When Rh5Mg3B2 in P4/mbm is calculated with the RPA on a reaction (on r2SCAN's orbitals), the RPA reaction energy for releasing solid Mg is 1.20 eV per Mg atom.